DFT results

DFT-PBEsol predicts that the neutral Co vacancy (site 2 of 6) in TiTaW2Co12 (Amm2) (32-atom cell, chemical potentials of the pure elements) (remark: doubtful: the cells may be in different spin or electronic states, so their differences needn't come from the stated change) has a formation energy of 2.2 eV. PET-OMat-S (machine-learned potential) gives the (11-20) face of CoNi (P-6m2) (film thickness 3.7 Å) a surface energy of 2.5 J/m². DFT-HSE06 gives the (311) face of α-Cr (film thickness 8.9 Å) (remark: doubtful: it includes the strain energy of another functional's geometry) a surface energy of 4.1 J/m². When Cr (bcc, Im-3m) is measured, the mean surface energy is 2.2 J/m². DFT-PBEsol predicts that the (100) face of SrMgAgSn2 (I-4m2) (film thickness 13.8 Å) has a density of states within about 0.2 eV of the Fermi level of 0.273 states/eV per atom. DFT-PBEsol predicts that LaTl5Te4 (C2/m) (remark: without LO-TO splitting) has a highest zone-center phonon frequency of 128 cm⁻¹. DFT (LDA) predicts that the neutral Co vacancy in BaFeCoP2 (I-4m2) (25-atom host supercell) has a density of states within about 0.4 eV of the Fermi level of 0.585 states/eV per atom. r²SCAN+rVV10 predicts that a neutral Al antisite on the Co site in CoNiCu3Al5 (P4mm) (40-atom host supercell) has a density of states within about 0.4 eV of the Fermi level of 0.207 states/eV per atom, a spin polarisation near the Fermi level of -5.86 %, a net spin moment of the cell of 1.494 μB and a largest spin moment on one atom of 0.859 μB. mBEEF predicts that P substituting for C (site 1 of 8) in NbSi3C4 (Pm) (1 in 16) has a density of states within about 0.4 eV of the Fermi level of 0.181 states/eV per atom. DFT-HSE06 predicts that a neutral Y antisite on the vanadium site in YVN2 (P63/mmc) (32-atom cell, chemical potentials of the pure elements) (remark: doubtful: it includes the strain energy of another functional's geometry) has a formation energy of 0.4 eV. MACE-MPA-0 (machine-learned potential) predicts that Sc2TaCo3 (P4/mmm) has a bulk modulus of 133 GPa. DFT-HSE06 gives the (110) face of Co2Ni2GeSi3 (Fmm2) (film thickness 11.0 Å) a calculated band gap of 0.0 eV. DFT (LDA) gives the (100) face of Pb2CdSSe2 (Imm2) (film thickness 10.3 Å) (remark: doubtful: it includes the strain energy of another functional's geometry) a surface energy of 0.7 J/m². AM05 gives a Se substitutional on Sb in SrCa8Sb6 (R-3) (1/12 substitution) (remark: doubtful: it includes the strain energy of another functional's geometry) a substitution energy of -0.7 eV. DFT-PBEsol gives the (110) face of Ir2InGa (P4/mmm) (film thickness 10.5 Å) a surface energy of 1.7 J/m². DFT-HSE06 predicts that the (100) surface of Y4AsTe3 (I4/mmm) (6.0 Å film) (remark: doubtful: it includes the strain energy of another functional's geometry) has a surface energy of 0.4 J/m². DFT-HSE06 predicts that a (100)-cut slab of WCo2Ni (t_film ≈ 9 Å, surface ∥ parent {110}_tet, Fe replacing the outermost Co) has a calculated band gap of 0.0 eV. DFT-r2SCAN predicts that NiAs-type SnCu (P63/mmc) has a density of states within about 0.4 eV of the Fermi level of 0.318 states/eV per atom. DFT-HSE06 predicts that the (001) surface of LaCrF6 (Fm-3m) (8.4 Å film) has an electron affinity of 3.2 eV. DFT-PBEsol gives Y2Zn2In (P4/mbm) a density of states within about 0.4 eV of the Fermi level of 0.764 states/eV per atom. DFT-HSE06 gives the (001) face of PtCu2 (I41/amd) (film thickness 16.7 Å) (remark: doubtful: it includes the strain energy of another functional's geometry) a surface energy of 1.7 J/m². SOGGA predicts that a Cu substitutional on Mo in MoP (P3m1) (1/18 substitution) has a density of states within about 0.4 eV of the Fermi level of 0.396 states/eV per atom. BEEF-vdW gives a Ca substitutional on Ag in LaAgOSe (P4/nmm) (1/8 substitution) a substitution energy of -1.3 eV. DFT-r2SCAN predicts that Pd8Ni3Pt (P1) has a net magnetic moment of 0.5 μB per atom. SevenNet-l3i5 (machine-learned potential) predicts that HgAl3GaSb4Te (Pm) has an energy of mixing from HgGa4Sb4Te and HgAl4Sb4Te in the R3m structure of -0.460 meV/atom. DFT-HSE06 gives the (100) face of YTiNbIr2 (I-4m2) (film thickness 8.6 Å) a work function of 4.0 eV. DFT-HSE06 gives the (10-11) face of Sc3Zr2N4 (R-3m) (film thickness 11.0 Å) a calculated band gap of 0.0 eV. mBJ predicts that Ca6CoNiMn2O12 (R32) (remark: not the ground state) has a largest spin moment on one atom of 2.741 μB. DFT-HSE06 predicts that the (010) face of IrCo5 (Cm) (film thickness 5.1 Å) has a calculated band gap of 0.0 eV. DFT-HSE06 predicts that the (100) surface of Ba2Sr6Ca (C2/m) (18.7 Å film) (remark: doubtful: it includes the strain energy of another functional's geometry) has a surface energy of 0.4 J/m². DFT-PBEsol gives a neutral B-on-Ni antisite (site 2 of 3) in Ni7B3 (P63mc) (40-atom cell, Ni-rich) a formation energy of 2.9 eV. PET-OMAD-S (machine-learned potential) predicts that NbMoAs3 (Cm) has a formation energy of -0.4 eV per atom. DFT-r2SCAN predicts that a Cd substitutional on Pt in cooperite (PtS) (1/16 substitution) has a substitution energy of 0.1 eV.